First-principles data

Formula  Space group  Case  Functional  Calculated E_gap [eV]
(001) monoclinic CsAuSe₃ surface  C2/c, no. 15  14.1 Å film  hybrid DFT (HSE06)  2.4